Computed values

Within DFT (r2SCAN), Au2ZrGa (I4/mmm, no. 139) is found to have an imaginary part of the interband dielectric function at 3 eV of 12 and an imaginary part of the interband dielectric function at 5 eV of 7.7.
Ag2HgSnSe2S2 (Fmm2, no. 42) was studied in HSE06 + SOC, where its mh* in the heaviest direction equals 5.0 m_0, its effective hole mass for density of states calculations equals 0.75 m_0 and its 300 K effective density of valence-band states NV equals 1.6e+19 cm⁻³.
Ta2Nb5W5 (C2/m, no. 12) was studied in DFT (r2SCAN), where its DOS at EF equals 0.81 per eV per atom.
Within DFT (r2SCAN), ZrIr3B4 (P63/m) is found to have a 11 component of the elastic stiffness tensor in Voigt notation of 427 GPa, a 12 component of the elastic stiffness tensor in Voigt notation of 146 GPa, a 13 component of the elastic stiffness tensor in Voigt notation of 233 GPa, a 33 component of the elastic stiffness tensor in Voigt notation of 419 GPa and a 44 component of the elastic stiffness tensor in Voigt notation of 112 GPa.
CuGe2Se4 (P-42m) was studied in r²SCAN+rVV10, where its Cu-3d N(EF) per eV per Cu atom equals 0.12, its Ge-4s N(EF) per eV per Ge atom equals 0.26, its Ge-4p N(EF) per eV per Ge atom equals 0.18 and its Se-4p N(EF) per eV per Se atom equals 0.29.
C14H40N6O16 (P-1, no. 2) was studied in r²SCAN+rVV10, where its mean Bader atomic volume of carbon equals 6.8 Å3, its mean Bader atomic volume of hydrogen equals 3.7 Å3, its mean Bader atomic volume of oxygen equals 17.5 Å3 and its mean Bader atomic volume of nitrogen equals 11.9 Å3.
Tl2ZnGeTe4 (I-42m) was studied in r²SCAN shifted to the HSE06 gap + SOC, where its refractive index for 589 nm light polarised normal to the c axis equals 3.67 and its index of refraction for c-polarized light (589 nm) equals 4.47.
Within r²SCAN shifted to the HSE06 gap, ScTa(PO4)2(SO4) (Cc, no. 9) is found to have an energy at which direct absorption first reaches 1 per micrometre of 5.21 eV, a calculated blueshift of the absorption onset from the bandgap of 0.28 eV, an energy at which direct absorption first reaches 10 per micrometre of 5.36 eV, an absorption coefficient at 589 nm from direct transitions of 0.00 per μm and an ideal solar cell efficiency η (thickness L = 0.5 μm, direct absorption) of 0.0 %.